Calculations on CsCrTeO6 (space group P312) with r2SCAN yield a conduction-band effective mass parallel to the ab plane of 27 mₑ and an electron effective mass along [001] of 34 mₑ.
Calculations on SrCo(PO4)2 (space group C2/m) with r²SCAN+U yield an electron effective mass along b of 2.6 mₑ and an electron effective mass along [100] of 7.5 mₑ.
With r²SCAN+U, we obtain for YbCrTeO6 (space group P-31c) an electron effective mass along [001] of 20 mₑ.
With r2SCAN, we obtain for lead titanium oxide (space group R-3) a conduction-band effective mass parallel to the ab plane of 1.2 mₑ and an electron effective mass along [001] of 0.83 mₑ.
With r²SCAN+rVV10, we obtain for C18H18Bi2Br6S4 (space group P-1) an electron effective mass along an axis tilted 21 degrees from [1−1−1] of 0.67 mₑ, an electron effective mass along an axis tilted 20 degrees from [111] of 1.9 mₑ and an electron effective mass along an axis tilted 18 degrees from [01−1] of 31 mₑ.
Calculations on Cs2PbBrCl3 (space group I4mm) with r²SCAN+rVV10 yield a conduction-band effective mass parallel to the ab plane of 0.28 mₑ and an electron effective mass along [001] of 3.5 mₑ.
With r2SCAN, we obtain for tricalcium tungstate (space group R-3) a conduction-band effective mass parallel to the ab plane of 2.1 mₑ and an electron effective mass along [001] of 2.4 mₑ.
With r²SCAN+rVV10, we obtain for C8H20AuF6N4P (space group C2/m) an electron effective mass along b of 1.5 mₑ and an electron effective mass along [100] of 1.8 mₑ.
Calculations on ScPSe2S2 (space group P-1) with r²SCAN+rVV10 yield an electron effective mass at 22° from the a axis of 0.73 mₑ, a conduction-band effective mass 21° off the ac-plane normal of 0.99 mₑ and an electron effective mass in a direction tilted 18 degrees from the perpendicular to the ab plane of 2.9 mₑ.
With r²SCAN+U+rVV10, we obtain for Cr3H9S2O15 (space group P1) an electron effective mass along an axis tilted 6 degrees from [1−11] of 5.3 mₑ, an electron effective mass along an axis tilted 18 degrees from [1−1−1] of 9.5 mₑ and an electron effective mass along an axis tilted 20 degrees from [11−1] of 13 mₑ.
Calculations on C9H9Br2CuN2 (space group C2/m) with r²SCAN+rVV10 yield an electron effective mass along an axis tilted 18 degrees from [10−1] of 3.0 mₑ, an electron effective mass along b of 4.5 mₑ and an effective mass of electrons in the [101] direction of 14 mₑ.
With r2SCAN, we obtain for CaPtP2O7 (space group Imma) an electron effective mass along [100] of 2.9 mₑ, an electron effective mass along [001] of 2.9 mₑ and an electron effective mass along b of 40 mₑ.
Calculations on TlAgUS3 (space group Cmcm) with r²SCAN+rVV10 yield an electron effective mass along [100] of 1.9 mₑ, an electron effective mass along b of 14 mₑ and an electron effective mass along [001] of 18 mₑ.
With r²SCAN+rVV10, we obtain for C3H11N6O3PS2 (space group P-1) an electron effective mass at 4° from the a axis of 8.1 mₑ and an electron effective mass along an axis tilted 17 degrees from [01−1] of 35 mₑ.
Calculations on La5O4(SeO3)2Br3 (space group C2/m) with r2SCAN yield an electron effective mass along b of 1.3 mₑ, an electron effective mass in a direction tilted 6 degrees from the perpendicular to the ab plane of 3.5 mₑ and an electron effective mass at 6° from the a axis of 5.6 mₑ.
Calculations on Pb3Cd2O8 (space group C2/m) with r2SCAN yield a me* at 5° from c of 0.19 mₑ and a conduction-band effective mass normal to that direction of 0.20 mₑ.
Calculations on KNbH2Cl8 (space group P-1) with r²SCAN+rVV10 yield an electron effective mass along b of 3.7 mₑ, an electron effective mass at 22° from the a axis of 7.2 mₑ and an electron effective mass in a direction tilted 20 degrees from the perpendicular to the ab plane of 10 mₑ.
With r2SCAN, we obtain for Na3PdSc3O8 (space group R-3m) a conduction-band effective mass parallel to the ab plane of 0.88 mₑ and an electron effective mass along [001] of 1.9 mₑ.
With r2SCAN, we obtain for Cu3P11 (space group Cm) an electron effective mass at 11° from the a axis of 0.48 mₑ, an electron effective mass in a direction tilted 11 degrees from the perpendicular to the ab plane of 0.53 mₑ and an electron effective mass along b of 1.3 mₑ.
With r2SCAN, we obtain for NbSbO4 (space group Pna21) an electron effective mass along b of 3.0 mₑ, an electron effective mass along [001] of 5.0 mₑ and an electron effective mass along [100] of 7.2 mₑ.
Calculations on La6Ge3S14 (space group P3) with r2SCAN yield a conduction-band effective mass parallel to the ab plane of 1.4 mₑ and an electron effective mass along [001] of 0.66 mₑ.
Calculations on MnIn3Cl5 (space group I4/mcm) with r²SCAN+U+rVV10 yield a conduction-band effective mass parallel to the ab plane of 0.52 mₑ and an electron effective mass along [001] of 4.8 mₑ.
Calculations on YMnCrO6 (space group P-31c) with r²SCAN+U yield a conduction-band effective mass parallel to the ab plane of 4.4 mₑ and an electron effective mass along [001] of 4.3 mₑ.
With r²SCAN+rVV10, we obtain for Ba4GeI4 (space group C2/m) an electron effective mass along b of 0.32 mₑ, an electron effective mass along an axis tilted 4 degrees from [10−1] of 0.42 mₑ and an electron effective mass in a direction tilted 21 degrees from the perpendicular to the ab plane of 1.3 mₑ.
With r2SCAN, we obtain for RbLiY2O4 (space group Cmcm) an electron effective mass along [100] of 0.45 mₑ, an electron effective mass along b of 0.99 mₑ and an electron effective mass along [001] of 1.6 mₑ.
With r²SCAN+rVV10, we obtain for Rb3Dy3TeS8 (space group R-3m) a conduction-band effective mass parallel to the ab plane of 0.39 mₑ and an electron effective mass along [001] of 1.5 mₑ.
With r2SCAN, we obtain for calcia (space group P63/mmc) a conduction-band effective mass parallel to the ab plane of 0.41 mₑ and an electron effective mass along [001] of 0.59 mₑ. Experimentally, CaO (phase not stated) has an electron mass of 0.5 m_e (700 K, Hall mobility).
With r²SCAN+rVV10, we obtain for CsNaHg2Br6 (space group R-3) a conduction-band effective mass parallel to the ab plane of 0.52 mₑ and an electron effective mass along [001] of 0.85 mₑ.
Calculations on Zr3(AsO4)4(O2)2 (space group P-1) with r2SCAN yield an electron effective mass along [100] of 37 mₑ.
With r2SCAN, we obtain for Ca2Mg5Si8O22(OH)2 (space group C2/m) an electron effective mass in a direction tilted 3 degrees from the perpendicular to the ab plane of 0.46 mₑ, an electron effective mass along b of 0.49 mₑ and an electron effective mass at 3° from the a axis of 0.53 mₑ.
With r2SCAN, we obtain for CuMg2TeO6 (space group P1) an electron effective mass at 6° from the a axis of 8.9 mₑ and a me* at 8° from c of 17 mₑ.
Calculations on BiMo2F11 (space group Ibam) with r²SCAN+U yield an electron effective mass along b of 2.4 mₑ, an electron effective mass along [100] of 3.7 mₑ and an electron effective mass along [001] of 31 mₑ.